Computed values

At the r2SCAN+rVV10 level, a surface Ga atom (bonded to 3 O, and to N of the adsorbate; 0.2 Å below the adsorbate-free surface's top heavy atom; one of 3 alike) beside intact adsorbed HfCp(NMe2)3 on bare β-Ga2O3(010) (coverage 0.73 per nm²) (remark: the surface is metastable, as it has a lower form; partly dissociated, with a bond stretched by over 18%; a bond of the surface opens) shows a shortest bond length Ga-O of 1.79 Å, a longest bond length Ga-O of 1.94 Å and a bond length Ga-N (to the adsorbate) of 1.98 Å.